Relaxed structures from a DFT study of an O vacancy near the interface of SiO2 on the polar faces of 4H-SiC

They can include metastable forms and reference structures, such as a clean host or a free molecule. Learned potentials proposed many of the starting structures, and made any amorphous part.

A reaction's end (C91H9O62Si120, charge +1), relaxed in r2SCAN:
282
Lattice="11.0972 0 0 -0.4268 11.089 0 -0.8096 0.6209 25.9901" pbc="T T T"
C 4.061 4.637 0.495
C 4.932 1.636 0.647
C 3.17 7.627 0.615
C 7.96 1.043 0.732
C 0.974 5.302 0.721
C 6.158 6.865 0.693
C 8.274 9.034 0.687
C 2.318 10.563 0.748
C 10.85 0.118 0.75
C 1.886 2.385 0.752
C 10.014 3.053 0.774
C 7.033 3.892 0.77
C 9.186 6.071 0.8
C 0.183 8.293 0.792
C 5.304 9.819 0.773
Si 3.625 2.901 1.229
Si 2.754 5.855 1.163
Si 6.596 2.179 1.345
Si 5.738 5.132 1.287
Si 7.855 7.325 1.34
Si 4.877 8.088 1.324
Si 1.895 8.821 1.333
Si 7.033 10.325 1.266
Si 1.459 0.664 1.371
Si 0.606 3.581 1.377
Si 8.738 4.321 1.38
Si -0.224 6.588 1.426
Si 9.983 9.504 1.366
Si 4.033 11.044 1.357
Si 9.632 1.369 1.488
C 2.75 5.847 3.12
C 6.594 2.155 3.233
C 3.619 2.903 3.159
C 5.727 5.116 3.19
C 7.875 7.324 3.226
C 4.877 8.076 3.21
C 1.904 8.809 3.224
C 7.033 10.316 3.187
C 4.033 11.039 3.237
C 1.467 0.672 3.253
C 9.601 1.393 3.325
C 0.618 3.613 3.257
C 8.735 4.361 3.255
C -0.222 6.576 3.282
C 9.998 9.526 3.25
Si 5.308 3.391 3.838
Si 2.339 4.13 3.816
Si 7.437 5.599 3.848
Si 4.447 6.346 3.818
Si 1.496 7.077 3.845
Si 6.59 8.575 3.83
Si 6.169 0.433 3.856
Si 3.183 1.183 3.851
Si 0.209 1.9 3.915
Si 8.298 2.638 3.885
Si 10.444 4.849 3.886
Si 9.581 7.809 3.881
Si 3.605 9.311 3.86
Si 0.617 10.031 3.873
Si 8.725 10.756 3.893
C 5.311 3.387 5.743
C 2.341 4.131 5.733
C 7.44 5.603 5.744
C 4.452 6.349 5.727
C 1.491 7.08 5.745
C 6.587 8.572 5.734
C 6.167 0.423 5.753
C 3.181 1.179 5.758
C 0.198 1.903 5.793
C 8.295 2.638 5.77
C 10.44 4.856 5.769
C 9.582 7.814 5.768
C 3.605 9.31 5.759
C 0.618 10.036 5.773
C 8.721 10.761 5.777
Si 1.479 0.675 6.401
Si 9.576 1.402 6.386
Si 6.583 2.144 6.377
Si 3.61 2.899 6.384
Si 0.637 3.635 6.379
Si 8.725 4.368 6.372
Si 5.727 5.118 6.359
Si 2.76 5.851 6.379
Si -0.219 6.585 6.369
Si 7.862 7.335 6.362
Si 4.882 8.074 6.369
Si 1.904 8.805 6.387
Si 10.007 9.539 6.398
Si 7.012 10.284 6.394
Si 4.034 11.032 6.388
C 5.723 5.121 8.249
C 7.858 7.344 8.245
C 1.476 0.68 8.297
C 9.573 1.401 8.264
C 6.578 2.136 8.266
C 3.61 2.895 8.29
C 0.641 3.637 8.264
C 8.727 4.368 8.255
C 2.756 5.851 8.284
C -0.217 6.592 8.251
C 4.883 8.074 8.271
C 1.902 8.807 8.284
C 10.005 9.545 8.289
C 7.01 10.29 8.292
C 4.031 11.03 8.292
Si 6.988 3.868 8.843
Si 9.157 6.126 8.832
Si 7.87 0.927 8.92
Si 4.879 1.661 8.941
Si 1.907 2.411 8.928
Si 10.035 3.117 8.854
Si 4.03 4.618 8.92
Si 1.048 5.357 8.912
Si 6.16 6.841 8.893
Si 3.184 7.576 8.917
Si 0.192 8.311 8.905
Si 8.29 9.058 8.911
Si 5.305 9.795 8.926
Si 2.327 10.533 8.92
Si -0.667 11.276 8.912
C 10.045 3.107 10.721
C 6.979 3.858 10.702
C 9.154 6.133 10.687
C 7.872 0.933 10.841
C 1.905 2.421 10.844
C 4.033 4.62 10.836
C 1.045 5.355 10.828
C 6.159 6.84 10.798
C 3.186 7.58 10.83
C 0.185 8.308 10.802
C 8.285 9.062 10.818
C 5.302 9.797 10.84
C 2.322 10.536 10.816
C -0.671 11.286 10.812
C 4.876 1.661 10.882
Si 8.727 4.367 11.111
Si 1.469 0.687 11.422
Si 5.765 5.103 11.399
Si -0.265 6.574 11.405
Si 7.873 7.313 11.401
Si 1.889 8.81 11.426
Si 10.006 9.556 11.409
Si 9.584 1.436 11.456
Si 6.6 2.173 11.46
Si 3.599 2.913 11.509
Si 0.599 3.634 11.46
Si 2.757 5.856 11.459
Si 4.894 8.072 11.469
Si 7.007 10.296 11.463
Si 4.015 11.009 11.49
C 8.732 4.355 12.841
C 1.473 0.691 13.29
C 5.809 5.092 13.292
C -0.295 6.548 13.315
C 7.89 7.288 13.308
C 1.867 8.808 13.306
C 10.005 9.573 13.286
C 9.58 1.464 13.446
C 6.615 2.187 13.413
C 0.56 3.638 13.422
C 2.775 5.871 13.371
C 4.909 8.069 13.419
C 6.998 10.303 13.375
C 4.006 10.992 13.427
C 3.585 2.933 13.495
Si 7.631 5.457 13.813
Si 8.359 2.888 13.88
Si 10.195 4.807 13.861
Si 4.542 6.315 13.922
Si 1.411 7.084 13.908
Si 9.587 7.829 13.868
Si 0.608 10.055 13.9
Si 6.137 0.452 14.007
Si 3.155 1.16 13.988
Si 0.22 1.889 14.002
Si 5.351 3.428 13.983
Si 2.243 4.207 14.048
Si 6.647 8.54 13.988
Si 3.542 9.223 14.041
Si 8.72 10.792 13.951
C 8.717 4.421 15.166
H 1.251 7.158 15.356
O 9.525 7.963 15.504
O 2.959 1.044 15.639
O 5.576 3.634 15.649
O 4.786 6.185 15.558
O 6.969 8.587 15.629
O 0.665 10.221 15.552
O 8.722 10.541 15.589
O 5.928 0.57 15.653
O 0.419 1.673 15.676
O 1.997 4.474 15.67
O 3.315 8.954 15.667
Si 8.474 9.026 16.149
Si 1.517 0.552 16.239
H 8.722 4.49 16.252
Si 5.193 4.962 16.53
H 7.078 2.668 16.746
H 10.351 1.703 16.967
Si 2.396 5.128 17.1
O 2.411 6.743 17.11
Si 3.053 8.236 17.111
Si 5.878 0.779 17.244
O 7.294 1.909 17.331
O 3.893 4.591 17.41
O 6.298 5.301 17.659
O 8.728 8.979 17.723
O 9.892 1.43 17.783
O 4.522 8.14 17.776
O 1.204 11.508 17.843
O 5.894 10.461 17.924
O 2.088 9.112 18.075
O 1.518 4.537 18.321
Si 8.637 2.16 18.401
O 8.768 3.762 18.47
O 8.909 6.474 18.691
Si 5.507 9.036 18.668
Si 4.618 2.099 18.939
Si 8.366 7.989 18.943
Si 1.44 10.313 18.948
O 6.754 8.09 19.048
O 3.071 2.553 19.148
O 5.592 3.348 19.22
Si 5.915 4.939 19.237
Si 8.734 5.064 19.473
Si 1.943 3.632 19.612
O 0.016 9.997 19.624
O 8.154 1.398 19.72
H 4.835 5.753 19.782
O 4.754 9.432 20.026
O 5.011 1.021 20.066
O 0.585 2.912 20.148
O 7.256 5.114 20.13
O 2.451 10.669 20.186
O 9.029 8.545 20.289
O 9.875 4.824 20.573
Si 4.015 10.716 20.651
O 2.482 4.569 20.849
Si 10.079 9.65 20.82
Si -0.46 3.547 21.241
Si 8.66 1.134 21.255
O 9.223 10.944 21.295
O 9.535 2.446 21.639
O 1.074 6.644 21.715
O -0.205 8.984 22.046
Si 1.69 5.198 22.14
O 7.325 0.951 22.16
O 4.486 10.744 22.189
O 0.452 4.156 22.445
Si 0.229 7.591 22.732
Si 5.616 11.54 23.057
O 9.993 6.761 23.176
O 2.552 5.476 23.475
O 5.234 1.579 23.841
O 1.181 7.881 24.01
O 8.839 4.459 24.087
O 4.135 3.7 24.228
O 9.753 2.033 24.286
O 5.08 5.997 24.3
O 3.95 8.199 24.259
O 6.689 8.24 24.275
O 2.37 10.111 24.316
O 8.711 10.382 24.318
O 6.166 10.636 24.255
O 0 11.253 24.318
O 2.634 1.582 24.357
Si 9.601 5.872 24.465
Si 3.688 5.174 24.602
Si 4.081 2.207 24.759
Si 5.327 7.516 24.817
Si 2.449 8.559 24.755
Si 7.321 9.67 24.824
Si 1.499 11.322 24.896
Si 9.632 11.634 24.877
Si 8.799 3.123 25.039
O 7.451 2.136 25.321
O -0.083 5.664 25.279
O 8.564 6.77 25.34
H 0.996 3.018 25.647
H 6.254 4.499 25.666
H -0.646 8.865 25.686
H 4.462 10.452 25.67

A reaction's end (C91H9O62Si120, charge +1), relaxed in r2SCAN:
282
Lattice="11.0972 0 0 -0.4268 11.089 0 -0.8096 0.6209 25.9901" pbc="T T T"
C 4.059 4.637 0.497
C 3.171 7.625 0.616
C 7.958 1.039 0.731
C 4.926 1.638 0.657
C 0.974 5.3 0.722
C 6.158 6.864 0.695
C 8.276 9.029 0.693
C 2.317 10.559 0.748
C 10.849 0.114 0.752
C 1.885 2.383 0.754
C 10.014 3.051 0.775
C 7.032 3.89 0.769
C 9.186 6.067 0.799
C 0.183 8.29 0.793
C 5.302 9.819 0.776
Si 3.62 2.903 1.238
Si 2.753 5.854 1.167
Si 6.595 2.178 1.347
Si 5.737 5.131 1.29
Si 7.855 7.32 1.345
Si 4.876 8.087 1.328
Si 1.895 8.818 1.336
Si 7.032 10.321 1.269
Si 1.458 0.663 1.373
Si 0.605 3.579 1.38
Si 8.737 4.319 1.381
Si -0.225 6.585 1.427
Si 9.984 9.501 1.371
Si 4.03 11.042 1.362
Si 9.63 1.366 1.491
C 2.748 5.846 3.121
C 6.592 2.154 3.232
C 3.615 2.903 3.161
C 5.725 5.114 3.19
C 7.874 7.322 3.227
C 4.875 8.075 3.211
C 1.902 8.808 3.225
C 7.031 10.314 3.187
C 4.031 11.038 3.238
C 1.465 0.671 3.253
C 9.599 1.391 3.325
C 0.615 3.612 3.258
C 8.733 4.359 3.254
C -0.224 6.575 3.281
C 9.997 9.525 3.252
Si 5.306 3.39 3.84
Si 2.336 4.13 3.819
Si 7.435 5.597 3.85
Si 4.445 6.344 3.82
Si 1.493 7.075 3.847
Si 6.588 8.573 3.832
Si 6.167 0.432 3.858
Si 3.18 1.182 3.854
Si 0.207 1.899 3.917
Si 8.296 2.637 3.886
Si 10.441 4.848 3.887
Si 9.579 7.808 3.883
Si 3.602 9.309 3.862
Si 0.616 10.029 3.876
Si 8.723 10.754 3.895
C 5.307 3.386 5.742
C 2.337 4.131 5.732
C 7.437 5.602 5.743
C 4.448 6.349 5.726
C 1.487 7.079 5.744
C 6.584 8.571 5.733
C 6.164 0.423 5.752
C 3.178 1.178 5.758
C 0.195 1.903 5.792
C 8.292 2.638 5.768
C 10.437 4.856 5.767
C 9.579 7.814 5.767
C 3.601 9.309 5.758
C 0.615 10.035 5.772
C 8.718 10.761 5.777
Si 1.475 0.675 6.402
Si 9.573 1.402 6.386
Si 6.58 2.144 6.377
Si 3.606 2.899 6.385
Si 0.633 3.635 6.38
Si 8.722 4.368 6.372
Si 5.724 5.117 6.36
Si 2.756 5.851 6.38
Si -0.223 6.585 6.371
Si 7.859 7.334 6.362
Si 4.879 8.073 6.37
Si 1.901 8.804 6.388
Si 10.004 9.538 6.399
Si 7.009 10.284 6.394
Si 4.03 11.032 6.389
C 5.719 5.122 8.246
C -0.221 6.592 8.25
C 7.854 7.343 8.242
C 1.471 0.68 8.295
C 9.569 1.402 8.262
C 6.573 2.137 8.263
C 3.605 2.895 8.287
C 0.636 3.638 8.261
C 8.722 4.368 8.253
C 2.751 5.852 8.282
C 4.879 8.074 8.269
C 1.898 8.807 8.282
C 10.002 9.546 8.287
C 7.006 10.29 8.29
C 4.026 11.03 8.289
Si 6.984 3.868 8.842
Si 9.153 6.126 8.832
Si 7.865 0.928 8.919
Si 4.874 1.662 8.94
Si 1.901 2.411 8.926
Si 10.03 3.118 8.854
Si 4.025 4.619 8.918
Si 1.044 5.357 8.912
Si 6.156 6.842 8.891
Si 3.18 7.577 8.918
Si 0.189 8.312 8.905
Si 8.286 9.058 8.91
Si 5.3 9.795 8.924
Si 2.322 10.533 8.919
Si -0.672 11.277 8.912
C 10.04 3.109 10.719
C 6.973 3.861 10.697
C 9.149 6.134 10.685
C 7.866 0.935 10.836
C 1.897 2.422 10.838
C 4.027 4.622 10.83
C 1.04 5.356 10.826
C 6.155 6.843 10.794
C 3.181 7.581 10.828
C 0.181 8.309 10.8
C 8.281 9.062 10.813
C 5.297 9.798 10.835
C 2.314 10.537 10.813
C -0.678 11.288 10.809
C 4.87 1.661 10.875
Si 8.721 4.369 11.112
Si 1.46 0.689 11.42
Si 5.76 5.106 11.396
Si -0.269 6.574 11.404
Si 7.869 7.314 11.399
Si 1.884 8.811 11.426
Si 10.001 9.557 11.406
Si 9.575 1.44 11.457
Si 6.594 2.175 11.458
Si 3.591 2.913 11.501
Si 0.593 3.635 11.462
Si 2.752 5.856 11.457
Si 4.89 8.074 11.467
Si 7.003 10.297 11.458
Si 4.007 11.01 11.484
C 8.725 4.355 12.838
C 1.462 0.694 13.287
C 5.802 5.096 13.285
C -0.299 6.548 13.311
C 7.885 7.29 13.303
C 1.863 8.807 13.309
C 10 9.575 13.28
C 9.569 1.47 13.441
C 6.605 2.191 13.403
C 0.554 3.641 13.426
C 2.77 5.871 13.368
C 4.905 8.071 13.417
C 6.996 10.304 13.365
C 3.997 10.992 13.415
C 3.574 2.933 13.471
Si 7.624 5.456 13.812
Si 8.342 2.895 13.894
Si 10.182 4.809 13.865
Si 4.538 6.317 13.922
Si 1.406 7.082 13.907
Si 9.584 7.83 13.858
Si 0.603 10.056 13.895
Si 8.714 10.799 13.943
Si 6.131 0.454 13.989
Si 3.149 1.165 13.973
Si 0.204 1.892 14.005
Si 5.335 3.429 13.969
Si 2.242 4.204 14.042
Si 6.646 8.544 13.984
Si 3.541 9.225 14.042
C 8.705 4.423 15.164
H 1.253 7.149 15.357
O 9.53 7.963 15.493
O 0.67 10.223 15.549
O 5.91 0.516 15.622
O 2.949 1.065 15.624
O 5.499 3.639 15.615
O 4.772 6.196 15.562
O 6.973 8.593 15.627
O 8.726 10.546 15.582
O 0.393 1.671 15.678
O 2.024 4.468 15.672
O 3.325 8.941 15.673
Si 8.484 9.03 16.134
Si 1.508 0.568 16.213
H 8.687 4.465 16.25
Si 5.205 4.957 16.511
Si 2.418 5.118 17.103
O 2.413 6.736 17.133
Si 3.063 8.227 17.115
Si 6.041 0.822 17.183
H 10.331 1.615 17.175
O 7.334 1.781 17.363
O 3.917 4.583 17.429
O 6.307 5.328 17.634
O 8.759 8.982 17.705
O 1.633 0.445 17.822
O 4.516 8.12 17.818
O 5.843 10.464 17.924
O 9.896 1.386 18.012
O 2.111 9.125 18.085
O 1.554 4.502 18.326
Si 8.528 2.116 18.399
O 8.734 3.725 18.481
Si 5.54 9.028 18.645
Si 4.654 2.185 18.75
O 8.945 6.461 18.669
Si 8.41 7.978 18.915
Si 1.489 10.361 18.918
O 6.794 8.093 19.026
O 3.131 2.526 19.19
O 5.624 3.375 19.23
Si 5.949 4.977 19.213
Si 8.755 5.04 19.442
Si 1.988 3.621 19.626
O 0.126 10.047 19.703
O 8.019 1.451 19.82
H 4.863 5.776 19.767
O 5.2 1.08 20.046
O 7.282 5.15 20.118
O 4.853 9.439 20.059
O 2.597 10.813 20.07
H 6.17 1.228 20.197
O 0.647 2.888 20.173
O 9.1 8.551 20.244
O 9.909 4.806 20.539
Si 4.093 10.706 20.646
Si -0.983 9.663 20.82
O 2.514 4.583 20.85
Si -0.422 3.547 21.227
Si 8.685 1.151 21.286
O 9.219 10.944 21.273
O 9.584 2.441 21.649
O 1.085 6.661 21.71
Si 1.708 5.216 22.133
O -0.213 8.992 22.071
O 7.339 0.974 22.205
O 4.513 10.828 22.177
O 0.472 4.173 22.436
Si 0.23 7.591 22.737
Si 5.641 11.568 23.117
O 9.998 6.752 23.174
O 2.561 5.502 23.473
O 5.244 1.593 23.886
O 1.18 7.88 24.017
O 8.843 4.453 24.086
O 4.107 3.7 24.223
O 9.757 2.027 24.286
O 5.083 5.991 24.305
O 3.954 8.197 24.257
O 6.692 8.233 24.275
O 2.374 10.107 24.312
O 8.704 10.384 24.315
O 6.158 10.616 24.276
O -0.001 11.243 24.319
O 2.635 1.572 24.356
Si 9.604 5.867 24.465
Si 3.684 5.178 24.606
Si 4.065 2.216 24.78
Si 5.329 7.511 24.821
Si 2.452 8.554 24.759
Si 7.329 9.655 24.836
Si 1.499 11.314 24.899
Si 9.634 11.629 24.882
Si 8.805 3.119 25.041
O 7.459 2.126 25.319
O -0.08 5.66 25.279
O 8.566 6.766 25.338
H 0.995 3.019 25.648
H 6.253 4.497 25.665
H -0.647 8.864 25.687
H 4.455 10.449 25.674

A reaction's end (C91H9O62Si120, charge +1), relaxed in r2SCAN:
282
Lattice="11.0972 0 0 -0.4268 11.089 0 -0.8096 0.6209 25.9901" pbc="T T T"
C 4.06 4.636 0.501
C 4.929 1.637 0.647
C 3.171 7.625 0.619
C 7.96 1.04 0.73
C 0.973 5.301 0.722
C 6.157 6.863 0.695
C 8.272 9.03 0.687
C 2.317 10.559 0.749
C 10.85 0.112 0.755
C 1.885 2.382 0.753
C 10.014 3.052 0.778
C 7.033 3.889 0.77
C 9.184 6.067 0.806
C 0.182 8.289 0.794
C 5.304 9.817 0.774
Si 3.623 2.9 1.233
Si 2.753 5.854 1.167
Si 6.596 2.176 1.343
Si 5.739 5.13 1.291
Si 7.853 7.322 1.343
Si 4.877 8.086 1.327
Si 1.894 8.817 1.335
Si 7.032 10.322 1.267
Si 1.459 0.661 1.372
Si 0.606 3.579 1.378
Si 8.737 4.318 1.384
Si -0.226 6.585 1.428
Si 9.981 9.5 1.368
Si 4.032 11.042 1.357
Si 9.632 1.365 1.489
C 2.75 5.843 3.122
C 6.594 2.151 3.23
C 3.618 2.899 3.159
C 5.727 5.111 3.191
C 7.875 7.32 3.227
C 4.877 8.072 3.211
C 1.904 8.805 3.225
C 7.033 10.311 3.187
C 4.033 11.036 3.236
C 1.467 0.668 3.253
C 9.601 1.388 3.324
C 0.618 3.609 3.257
C 8.735 4.356 3.257
C -0.223 6.572 3.282
C 9.998 9.521 3.251
Si 5.309 3.387 3.837
Si 2.339 4.126 3.817
Si 7.437 5.595 3.849
Si 4.447 6.341 3.818
Si 1.495 7.072 3.846
Si 6.59 8.571 3.831
Si 6.169 0.429 3.855
Si 3.183 1.178 3.851
Si 0.209 1.895 3.915
Si 8.297 2.633 3.885
Si 10.444 4.844 3.886
Si 9.58 7.804 3.882
Si 3.605 9.306 3.859
Si 0.617 10.026 3.873
Si 8.725 10.751 3.892
C 5.311 3.381 5.741
C 2.341 4.126 5.731
C 7.44 5.596 5.743
C 4.452 6.343 5.726
C 1.491 7.074 5.744
C 6.588 8.565 5.733
C 6.168 0.417 5.751
C 3.182 1.173 5.756
C 0.199 1.897 5.791
C 8.295 2.632 5.768
C 10.441 4.85 5.768
C 9.582 7.808 5.767
C 3.605 9.304 5.756
C 0.619 10.03 5.771
C 8.722 10.755 5.776
Si 1.479 0.669 6.399
Si 9.577 1.396 6.383
Si 6.584 2.138 6.374
Si 3.61 2.893 6.382
Si 0.637 3.629 6.378
Si 8.725 4.362 6.37
Si 5.728 5.111 6.357
Si 2.76 5.845 6.378
Si -0.219 6.579 6.369
Si 7.862 7.328 6.36
Si 4.882 8.067 6.367
Si 1.905 8.799 6.386
Si 10.008 9.532 6.396
Si 7.013 10.278 6.392
Si 4.034 11.026 6.386
C 5.724 5.113 8.246
C -0.216 6.584 8.249
C 7.859 7.335 8.241
C 1.476 0.672 8.293
C 9.575 1.393 8.26
C 6.579 2.129 8.262
C 3.611 2.887 8.286
C 0.641 3.63 8.26
C 8.728 4.36 8.252
C 2.756 5.844 8.281
C 4.883 8.066 8.267
C 1.903 8.799 8.281
C 10.008 9.538 8.285
C 7.011 10.282 8.288
C 4.031 11.022 8.287
Si 6.989 3.86 8.839
Si 9.159 6.117 8.829
Si 7.871 0.92 8.914
Si 4.88 1.654 8.936
Si 1.906 2.403 8.923
Si 10.036 3.109 8.851
Si 4.031 4.611 8.916
Si 1.049 5.349 8.909
Si 6.161 6.833 8.889
Si 3.185 7.568 8.915
Si 0.194 8.303 8.902
Si 8.293 9.048 8.904
Si 5.305 9.786 8.92
Si 2.328 10.525 8.915
Si -0.667 11.268 8.909
C 10.046 3.099 10.717
C 6.98 3.851 10.696
C 9.156 6.123 10.683
C 7.874 0.925 10.832
C 1.903 2.411 10.836
C 4.034 4.612 10.83
C 1.046 5.346 10.825
C 6.161 6.832 10.794
C 3.187 7.57 10.827
C 0.188 8.299 10.799
C 8.291 9.048 10.807
C 5.305 9.786 10.832
C 2.322 10.526 10.811
C -0.671 11.277 10.809
C 4.876 1.652 10.872
Si 8.728 4.358 11.11
Si 1.469 0.678 11.417
Si 5.766 5.094 11.396
Si -0.263 6.564 11.402
Si 7.877 7.302 11.396
Si 1.891 8.801 11.424
Si 10.009 9.546 11.405
Si 7.015 10.282 11.442
Si 9.584 1.429 11.454
Si 6.601 2.167 11.45
Si 3.597 2.902 11.498
Si 0.599 3.625 11.457
Si 2.758 5.846 11.455
Si 4.895 8.062 11.465
Si 4.016 11 11.478
C 8.732 4.343 12.837
C 1.475 0.68 13.284
C 5.809 5.081 13.287
C -0.293 6.537 13.311
C 7.893 7.275 13.302
C 1.871 8.798 13.305
C 10.009 9.562 13.284
C 7.013 10.282 13.343
C 9.58 1.456 13.443
C 6.614 2.178 13.399
C 0.56 3.63 13.418
C 2.775 5.86 13.367
C 4.911 8.056 13.417
C 4.012 10.981 13.415
C 3.579 2.921 13.47
Si 7.631 5.442 13.812
Si 6.16 0.43 13.944
Si 8.354 2.883 13.89
Si 10.191 4.797 13.862
Si 4.542 6.3 13.925
Si 1.413 7.073 13.904
Si 9.59 7.817 13.863
Si 0.613 10.047 13.898
Si 8.724 10.784 13.939
Si 3.16 1.152 13.974
Si 0.221 1.88 13.999
Si 5.339 3.413 13.969
Si 2.244 4.194 14.04
Si 6.652 8.527 13.975
Si 3.547 9.212 14.039
C 8.714 4.409 15.164
H 1.256 7.144 15.353
O 9.53 7.954 15.501
O 6.032 0.436 15.599
O 2.974 1.038 15.626
O 5.488 3.607 15.62
O 4.765 6.163 15.566
O 6.97 8.581 15.618
O 0.672 10.218 15.552
O 8.709 10.534 15.582
O 0.433 1.672 15.669
O 2.012 4.458 15.669
O 3.32 8.941 15.668
Si 8.477 9.014 16.138
Si 1.53 0.553 16.228
H 8.697 4.454 16.25
Si 5.178 4.92 16.52
H 10.37 1.762 17.033
Si 6.295 0.687 17.125
Si 2.398 5.115 17.099
O 2.413 6.73 17.116
Si 3.048 8.226 17.109
O 7.364 1.819 17.403
O 3.887 4.562 17.439
O 6.281 5.291 17.644
H 4.913 1.568 17.652
O 8.717 8.988 17.715
O 1.666 0.427 17.835
O 4.513 8.128 17.79
O 9.961 1.505 17.875
O 5.923 10.417 17.951
O 2.081 9.1 18.076
O 1.5 4.54 18.32
Si 8.616 2.171 18.409
O 8.744 3.786 18.514
O 8.956 6.5 18.707
Si 5.516 8.991 18.683
Si 8.385 8.002 18.946
Si 1.45 10.319 18.938
O 6.764 8.047 19.045
Si 4.563 2.244 19.137
Si 5.917 5.037 19.233
O 3.018 2.586 19.287
O 5.569 3.436 19.343
Si 8.733 5.09 19.487
O 0.033 10.024 19.638
Si 1.876 3.702 19.66
H 4.829 5.859 19.747
O 8.192 1.452 19.786
O 5.056 0.99 19.964
O 4.786 9.418 20.045
O 7.247 5.215 20.13
O 0.539 2.973 20.201
O 2.481 10.679 20.164
O 9.014 8.613 20.285
O 9.839 4.872 20.631
Si 4.038 10.712 20.63
Si 10.082 9.697 20.83
O 2.451 4.643 20.868
Si 8.683 1.179 21.302
Si -0.496 3.605 21.306
O 9.259 10.996 21.336
O 9.529 2.495 21.732
O 1.058 6.697 21.733
O -0.222 9.017 22.06
O 7.341 0.977 22.199
Si 1.672 5.259 22.174
O 4.492 10.814 22.163
O 0.441 4.216 22.492
Si 0.204 7.63 22.753
Si 5.625 11.567 23.073
O 9.975 6.786 23.19
O 2.554 5.538 23.493
O 5.239 1.6 23.859
O 1.154 7.912 24.033
O 8.845 4.458 24.088
O 4.079 3.702 24.21
O 9.776 2.035 24.307
O 5.088 5.985 24.31
O 3.944 8.181 24.258
O 6.684 8.238 24.274
O 2.389 10.112 24.321
O 8.697 10.391 24.318
O 6.145 10.625 24.253
O -0.001 11.231 24.324
O 2.628 1.573 24.354
Si 9.596 5.877 24.47
Si 3.682 5.183 24.612
Si 4.065 2.214 24.762
Si 5.326 7.51 24.82
Si 2.449 8.559 24.762
Si 7.312 9.67 24.824
Si 1.5 11.313 24.898
Si 9.635 11.628 24.884
Si 8.807 3.122 25.043
O 7.46 2.13 25.318
O -0.085 5.669 25.279
O 8.553 6.764 25.346
H 0.995 3.015 25.648
H 6.257 4.499 25.666
H -0.647 8.861 25.688
H 4.461 10.449 25.672
